Computed values

PtGeS (space group P2<sub>1</sub>3) was studied in r2SCAN+SOC, where its computed band-gap energy equals 1.20 eV.